{"formula": "CuIn4", "sg": "C2/m", "case": "neutral N interstitial, 30-atom cell, In-rich", "xc": "N12", "remark": "doubtful: it includes the strain energy of another functional's geometry", "energy of formation [eV]": 1.01}
{"formula": "La2RhNiB2N2", "sg": "P-4m2", "case": "neutral Ni vacancy, 32-atom cell, from the pure elements", "xc": "r²SCAN", "energy of formation [eV]": 2.01}